Calculated properties

Crystal  Space group  Functional  Remark  Result
orthorhombic GaMnLaO5  Pbam  r²SCAN+U  -  energy above hull 0.0 meV/atom; density 6.00 g/cm³
monoclinic PaCa2Cs3Te6  C2/m  r²SCAN+rVV10  -  electron density of states mass 23 m_e; effective density of conduction states at 300 K 2.8e+21 per cm³; distance to the next conduction band 0.13 eV; hole mass 2.3 m_e; hole density of states mass 4.5 m_e; effective density of valence states at 300 K 2.4e+20 per cm³
tetragonal AuMg4  I4/m  r2SCAN  -  mean Bader basin volume (Mg) 13.4 Å³; mean Bader basin volume (Au) 47.7 Å³
tetragonal CuNa6Cl8  I4/mmm  r2SCAN  -  volume 23 Å³ per atom
rhombohedral Cr3CoMg2S8  R-3m  r²SCAN with spin–orbit coupling  -  magnetic anisotropy constant -0.15 MJ/m³; magnetic anisotropy energy -0.081 meV per magnetic atom
tetragonal PuCs4O5  I4  r²SCAN+U  -  magnetic moment 0.0 μB per atom
hexagonal Ir2YK3O9  P6_3/mmc  HSE06  -  calculated band gap 2.0 eV
Ba3Ni  Cmmm  r²SCAN+rVV10  elastically unstable  elastic constant (C11) 23.7 GPa; elastic constant (C12) 9.4 GPa; elastic constant (C13) 3.9 GPa; elastic constant (C22) 17.6 GPa; elastic constant (C23) 4.3 GPa; elastic constant (C33) 27.2 GPa
CrB-type AlHf  -  r2SCAN  -  elastic constant (C44) 72.4 GPa; elastic constant (C55) 136 GPa; elastic constant (C66) 75.8 GPa
monoclinic AgNiSb4  P2_1/c  r2SCAN  -  states at the Fermi level per eV per atom of its element (Ni 3d) 0.46; states at the Fermi level per eV per atom of its element (Ag 4d) 0.11; states at the Fermi level per eV per atom of its element (Sb 5s) 0.065; states at the Fermi level per eV per atom of its element (Sb 5p) 0.54
SrGeSe2  C2/c  r²SCAN+rVV10  -  calculated band gap 1.5 eV
monoclinic C6H10N2S2  C2/c  r²SCAN with spin–orbit coupling  -  valence spin splitting 0.00 meV; valence spin splitting coefficient α 0.00 eV Å; conduction spin splitting 0.00 meV; conduction spin splitting coefficient α 0.00 eV Å